First-principles data

restructured bare β-Si3N4(0001) surface, one impact of a neutral 25 eV Ne atom, 0° off-normal, 0 K slab, initial line of flight 1.78 Å from N (z = 0.8 Å) and 0.46 Å from Si (z = 1.9 Å), depth z positive into the slab from the outermost host atom
functional: r2SCAN molecular dynamics
remark: one trajectory, not a mean
net potential-energy increase ΔEp after 115.8 fs: 7.30 eV
net potential-energy increase ΔEp after 157 fs: 6.62 eV

wurtzite GaN (P63mc), Pt on Ga's site, charge -1, 2 unpaired electrons, no free-carrier scattering, 1e20 defects/cm³
functional: PBEsol (partly with r2SCAN force constants) + T-matrix and Boltzmann transport
remark: the same calculation in r2SCAN missed its lab check on dopants that give free carriers; leaves out scattering by the defect's spin or reorientation
average phonon-defect relaxation rate 1/τ at 1 THz, mass mismatch only: 0.18 ns⁻¹
average phonon-defect relaxation rate 1/τ at 1.5 THz, mass mismatch only: 1.2 ns⁻¹
average phonon-defect relaxation rate 1/τ at 2 THz, mass mismatch only: 5.7 ns⁻¹
average phonon-defect relaxation rate 1/τ at 3 THz, mass mismatch only: 120 ns⁻¹
average phonon-defect relaxation rate 1/τ at 4 THz, mass mismatch only: 60 ns⁻¹
average phonon-defect relaxation rate 1/τ at 6 THz, mass mismatch only: 32 ns⁻¹

amorphous ternary oxide containing indium and zinc in a mole ratio of 1 to 1, Zn atom (bonded to 4 O; 3.58 Å from the defect) at an O vacancy (charge +2; the missing O was bonded to 1 In and 2 Zn; nearest metals Zn at 2.0 Å, In at 2.1 Å, Zn at 2.4 Å, Zn at 3.4 Å and Zn at 3.4 Å)
functional: HSE06 on r2SCAN geometries
remark: such values missed their lab check; a learned potential made the glass; includes a lasting rearrangement of the glass
nuclear quadrupole coupling constant C_Q of ⁶⁷Zn: 22.6 MHz

amorphous multicomponent oxide with In, Ga and Zn cations in a mole ratio of 3:1:1, O atom (bonded to 2 In and 2 Zn; 3.81 Å from the defect) at interstitial H (charge +1; as a hydroxyl; nearest metals In at 2.4 Å, Zn at 2.6 Å, In at 2.6 Å, In at 2.9 Å and Ga at 3.0 Å)
functional: r²SCAN
remark: not checked against measurements; a learned potential made the glass; without the cell's charged background, about 0.2 eV higher per unit of positive charge; with the core hole its sign may differ
initial-state O 1s binding energy relative to the average for oxygen in the defect-free film: 0.21 eV
change in the atom's initial-state O 1s binding energy on introducing the defect: 0.14 eV

reaction Ni(CH2CHCH2)(Cp)* → Ni(CH2CHCH)(Cp)* + H* on Ni/Si-terminated NiSi(111) precovered with 5.2 Cl per nm², A = 1.16 nm²
functional: harmonic transition-state theory on rev-vdW-DF2
remark: this method missed its lab check on clean surfaces' barriers; the layer rearranges into a higher form than its reference, and a lower one may exist; the search may have missed a lower arrangement of the layer; the barrier may be too low, as DFT didn't follow the whole path; any barrier to entering the layer is left out; may be too fast, as any rise to the separated fragments isn't counted
log₁₀ of the reaction probability per gas-surface collision at 300 °C, without blocking by the layer: -4.7

indium(III) nitride (P6_3mc), wurtzite
functional: RPBE
cell parameter a: 3.610 angstrom
lattice parameter c: 5.835 angstrom

InAlP2 (P-4m2) with 6.25% of the P sites occupied by S (1.4×10²¹ cm⁻³), ordered alloy, periodic dopants in charge state q = 0, undoped lattice parameters from r2SCAN, w/o SOC
functional: HSE06 on r2SCAN geometries
remark: this method missed its lab check; the Fermi level is uncertain; the sampled k-points may miss some valleys
height of the Fermi level above the valence band top: 2.673 eV

reaction Co(tmeda)Cl2(g) + chd(g) → Co(s) + tmeda(g) + C6H6(g) + 2 HCl(g), chd: 1,3-cyclohexadiene, tmeda: tetramethylethylenediamine
functional: optB88-vdW//rev-vdW-DF2
remark: this method missed its lab check, putting depositions too far uphill
electronic energy of reaction: 0.66 eV
reaction Gibbs energy at 200 °C with all gaseous species at partial pressures of 1 bar: -0.86 eV
reaction Gibbs energy at 300 °C with all gaseous species at partial pressures of 1 bar: -1.11 eV
reaction Gibbs energy at 400 °C with all gaseous species at partial pressures of 1 bar: -1.37 eV

amorphous multicomponent oxide with In, Ga and Zn cations in a mole ratio of 1:4:1, Ga atom (bonded to 5 O; 3.24 Å from the defect) at an O vacancy holding one H (charge +1; as H on metal; the missing O was bonded to 1 In, 1 Ga and 1 Zn; nearest metals Ga at 1.9 Å, In at 2.1 Å, Zn at 2.2 Å, Ga at 3.5 Å and Zn at 3.6 Å)
functional: HSE06 on r2SCAN geometries
remark: such values missed their lab check; a learned potential made the glass
C_Q (e²qQ/h) of ⁷¹Ga: -11.2 MHz

amorphous Cu50Zr50 with one Zr atom replaced by In, site-averaged
functional: RPBE on r2SCAN geometries
remark: the same calculation in r2SCAN missed its lab check; a learned potential made the glass; only 1 site gave a value; sites were chosen for an easy hop of the host's atom
Ea(vacancy hop) − Ea(Zr self-hop), from barrier difference minus vacancy binding: 0.09 eV

gaseous ZrCl(NMe2)2, name: chlorobis(dimethylamido)zirconium
functional: binary-encounter-Bethe (BEB) theory on G0W0 levels//ωB97X-D3(BJ)
remark: not checked against measurements
maximum total ionisation cross section by electron impact: 26.4 Å²
energy of the electron-impact ionisation cross-section maximum: 70 eV

amorphous In-Ga oxide (In:Ga = 1:1), In atom (neighbours O at 2.18, 2.19, 2.22, 2.23 and 2.37 Å; H at 1.76 Å; nearest metal Ga at 3.11 Å; 1.76 Å from the defect) at interstitial H (charge -1; as H on metal; nearest metals In at 1.8 Å, Ga at 2.9 Å, Ga at 3.0 Å, Ga at 3.2 Å and Ga at 3.3 Å)
functional: LAK ΔSCF on r2SCAN geometries
remark: not checked against measurements; a learned potential made the glass; usually not the lowest form at this charge; without the cell's charged background, about 0.2 eV higher per unit of positive charge
core-electron binding energy shift ΔCEBE of In 3d from the In mean in the defect-free film: -0.67 eV

F-terminated monoclinic HfO2(001) (7.6 bridging F/nm²), Ru atom (bonded to 10 C) of intact adsorbed Ru(EtCp)2, adsorbate coverage of 0.95 per nm²
functional: HSE06 ΔSCF on r2SCAN+rVV10 geometries
remark: its lab check passed, but had no case like this; one of several forms of this termination; the surface is metastable, as it has a lower form; its calibration, in a metal, may not carry over; less sure for a transition metal in a compound
Ru 3d5/2 core-level binding energy (CLBE, from the surface's pre-adsorption vacuum level, aligned to one measured peak): 285.55 eV

intermediate complex in the gas-phase conversion of IrCl(CO)3 and Si2Cl6 into Ir(SiCl3)(CO)3 and SiCl4, singlet state, reacting bonds present: old Ir–Cl and new Ir–Si only
functional: ωB97X-D3(BJ)
separation of the silicon and chlorine atoms between which the reaction forms a bond: 3.42 angstrom
Mayer bond index of the Si-Cl bond that the reaction creates: 0.04

α-quartz SiO2 (P3221), Ge on Si's site next to interstitial K, charge 0, spin 1/2, about C1 symmetry, nucleus: O with 1 Si at 1.59 Å, 1 Ge at 1.90 Å and 1 K at 2.56 Å, 1.9 Å from the atom with the most spin
functional: HSE06
remark: this charge is never the stable one
¹⁷O HFC principal value Aii (lowest in magnitude): -124 MHz
oxygen-17 hyperfine interaction tensor eigenvalue with the middle absolute value: -125 MHz
largest-magnitude principal value of the ¹⁷O hyperfine tensor: -202 MHz
core-polarization contribution to the ¹⁷O isotropic hyperfine coupling constant: 19.4 MHz

a-C:H with 36 at.% H (modeled as C96H54), reaction C=C + NH3 → C(NH2)-CH of one molecule with one C=C bond, at one 1.35 Å bond picked for a low transition state and for a low product, with the attacked C bonded to 1 H and 2 C, and the double bond's other C to 1 H and 2 C at angles of 118° and 126° to the bond
functional: r2SCAN+rVV10
remark: this method missed its lab check on reaction energies; the glass is a bond-switching model
reaction energy relative to the gas-phase molecule and the pristine glass (negative = exothermic): -1.06 eV

O vacancy close to the Al0.25Ga0.75N(0001)/Al2O3 interface, 1.1 Å into the amorphous Al2O3 from interface 1, the Ga face, (0001), of Al0.25Ga0.75N against Al2O3, total charge 0, reaction: the O vacancy + H2 → 2 H on its cations
functional: HSE06
remark: one path at one site in one model; not checked against measurements
forward reaction barrier: 0.20 eV
ETS − EFS: 2.18 eV
reaction energy, ΔE: -1.98 eV

the aqueous cleavage of the Ge-O bond of Ge(OH)3-OSiH3 (a cluster model of SiGe's oxide) by HF, 2 further explicit waters, etchant at 1 mol/L, associative path
functional: r2SCAN-D4/SMD//B3LYP-D4
remark: this method missed its lab check
activation free energy at 25 °C (largest rise from the reactants or any earlier minimum): 24.8 kJ mol⁻¹
log10 of the per-bond transition state theory rate in s⁻¹ at 25 °C in 1 M etchant: 8.4

bare Si0.5Ge0.5(100), with buckled dimers (p(2×2)), etch step (*Ge)(*GeCl)(*Si)SiCl → (*Ge)(*Si)SiCl2 + *Ge (Cl moving from its neighbour; once the site has reacted with 1 Cl2), 1.22 nm² cell
functional: r2SCAN+rVV10
remark: not checked against measurements; one random arrangement of the alloy
reaction energy: 1.17 eV

zinc(II) oxide, Ag_{Zn}-Na_{Zn} pair, charge 0, spin 1, about Cs symmetry, nucleus: Na with 4 O at 2.17 to 2.24 Å, part of the defect, 3.2 Å from the atom with the most spin
functional: r2SCAN on HSE06 geometries
e²qQ/h for ²³Na: 1.50 MHz
spin density integrated over the atom's Voronoi cell: 0.001 electrons

reaction Ru(CO)4(g) + Al(CH3)3(g) → RuAl(s) + 3/2 C2H6(g) + 4 CO(g)
functional: r2SCAN+rVV10//rev-vdW-DF2
remark: this method missed its lab check, putting depositions too far uphill
electronic energy of reaction: -0.32 eV
reaction Gibbs energy at 200 °C with all gaseous species at partial pressures of 1 bar: -2.26 eV
reaction Gibbs energy at 300 °C with all gaseous species at partial pressures of 1 bar: -2.65 eV
reaction Gibbs energy at 400 °C with all gaseous species at partial pressures of 1 bar: -3.03 eV

dissociation of adsorbed N2H4 into 2 adsorbed NH2 on Ir(111) at a F precoverage of 7.8 nm⁻², A = 1.03 nm²
functional: rev-vdW-DF2
remark: this method missed its lab check on clean surfaces' barriers
activation energy from the adsorbed reactant: 0.78 eV
Ea,rev (from separately adsorbed products): 0.90 eV
transition-state destabilisation relative to the clean surface, both energies referenced to the gas (positive = less stable): -1.61 eV

fragmentation of surface-bound Al(CH3)2Cl into Al(CH3)Cl and CH3 adsorbates on Al-terminated Al3Ti(110) after preadsorption of 6.4 × 10¹⁴ I atoms/cm², A = 1.4 nm²
functional: harmonic transition-state theory on r2SCAN+rVV10//rev-vdW-DF2
remark: the same calculation in rev-vdW-DF2 missed its lab check on clean surfaces' barriers; the surface itself rearranges; the layer rearranges into a lower form than its reference; an adsorbed state may be short-lived; the layer has a lower arrangement that the search missed; the barrier may be too high, as the path starts above the reactants' lowest state; counts from the reactant's rearranged layer; the top may be too high, as its layer is in a higher form than the reactant's; DFT didn't follow the whole path; may be too fast, as any rise to the separated fragments isn't counted
log₁₀ of the forward rate constant kf (s⁻¹) at 200 °C: -8.9
log₁₀ of the forward rate constant kf (s⁻¹) at 300 °C: -5.4
log₁₀ of the forward rate constant kf (s⁻¹) at 400 °C: -3.0

Sr5Hf4O13 (Cmc2_1)
functional: GGA-PBEsol
remark: not checked against measurements
ε(0) (at 0 K): 26.5